[DFT-LDA] Y2PdPtAu2Ag2 (C222) (remark: doubtful: it includes the strain energy of another functional's geometry): energy of formation = -0.67 eV/atom
[HSE06 hybrid DFT] MoSi2-type Au2Al, -1% biaxial strain in the (001) plane: lowest optical phonon at the zone centre (negative if imaginary) = 86.57 cm⁻¹
[DFT (PBEsol)] cadmium nitride (R-3c): density of states within about 0.2 eV of the Fermi level = 0.127 states/eV per atom
[DFT (PBEsol)] Zn4STe3 (R3m): volume = 25.7 Å³/atom